| Formula | Symmetry | System | Theory | Remark | Volume per atom [Å³ per atom] |
|---|---|---|---|---|---|
| CrRbS2 | R3m | +2% (10-10) biaxial strain | MS-PBEl | - | 22.9 |
| As4In6PSb | P3m1 | - | GFN1-xTB (tight binding) | - | 28.8 |
| Bi2CuO6Ru | R3 | under 6 GPa pressure | DFT (PBEsol) | not the ground state | 11.7 |
| copper(I) perrhenate (CuReO4) | I-4 | - | hybrid DFT (HSE06) | - | 26.1 |